First-principles data

Calculations on Ga5Mn2 (No. 127) ((110)-plane biaxial strain: +3.6%) with GGA-PBEsol yield a lattice parameter along the a axis of 8.736 Å, a c of 2.744 Å, a calculated density of 7.282 g/cc, an avg. NN distance rNN of 2.603 Å, a minimum first-shell distance around Ga of 2.557 Å and a distance from Ga to its farthest first-shell neighbor of 2.913 Å. When unstrained Ga5Mn2 (Mn2Hg5 type, P4/mbm) is measured, a = 8.803, c = 2.694 Å. Calculations on Ca3Au2Zn2Sb4 (P-3m1) with PET-MAD-S 1.6 (machine-learned potential) yield an average volume per atom of 25.9 A^3/atom. Calculations on Pd4Ag2AlZn (P4/mmm) with HSE06 yield a density of electronic states g(E) within roughly 0.2 eV on either side of the Fermi level of 0.210 states/eV per atom, a polycrystalline shear modulus in the Voigt-Reuss-Hill approximation of 55.69 GPa, a Young's modulus (Voigt–Reuss–Hill average) of 146.6 GPa, a second-order elastic constant C11 of 193.4 GPa, a second-order elastic constant C12 of 98.96 GPa and a second-order elastic constant C13 of 109.8 GPa. Calculations on MoPbF6 (No. 166) with r²SCAN+rVV10 yield a total magnetic moment per atom of 0.25 μB/atom. Calculations on SnAlAgSc (No. 47) with SevenNet-l3i5 (machine-learned potential) yield an E_f of -0.37 eV per atom. Calculations on AlNiMnNb (No. 216) with OFR2 yield an average volume per atom of 13.0 A^3/atom. Calculations on Hf2ZrMoN2 (Amm2) with HSE06 yield an average volume per atom of 14.5 A^3/atom. With MACE-MPA-0 (machine-learned potential), we obtain for Re3ZrS4Te4 (R3m) a lowest zone-center optical phonon frequency (negative if imaginary) of 70.06 cm⁻¹. Calculations on NbAlSr2O6 (No. 123) (+2% axial strain in the [001] direction) with SevenNet-l3i5+D3(BJ) (machine-learned potential) yield an elastic strain energy of 2.861 meV per atom and an applied uniaxial stress (σ > 0 for tension) of 3.717 GPa. With vdW-DF3-opt1, we obtain for WHf4S4Se6 (No. 156) an E_f of -1.29 eV per atom. Calculations on F (No. 166) (at p = 4 GPa) with vdW-DF2 yield a calculated minimum vertical band gap of 1.361 eV. With mBEEF, we obtain for CoCaGe (No. 129) (at p = 9 GPa) a density of electronic states g(E) within roughly 0.2 eV on either side of the Fermi level of 0.494 states/eV per atom. With SevenNet-l3i5 (machine-learned potential), we obtain for Sn3Ni4Sb (No. 12) a compression modulus of 116 GPa. Calculations on CdCu2O4 (No. 88) ((001)-plane biaxial strain: -1.5%) with GGA-PBEsol yield an average volume per atom of 10.4 A^3/atom. With r²SCAN+D3(BJ), we obtain for SnTaHfS6 (No. 156) an average volume per atom of 21.5 A^3/atom. Calculations on CuInTe2 (I-42d) (-2.25% uniaxial strain along [001], other dimensions held) with MS-PBEl yield a calculated E_gap of 0.25 eV. Measurements on unstrained CuInTe2 (chalcopyrite, I-42d) find a band gap of 0.95 eV (298 K).